B2 HfRu was studied in PET-MAD-S 1.6 (machine-learned potential), where its longitudinal sound velocity vl (polycrystalline) equals 4.418 km s⁻¹, its shear sound speed (polycrystalline) equals 2.509 km s⁻¹ and its elastic Debye temperature θD equals 323.0 K.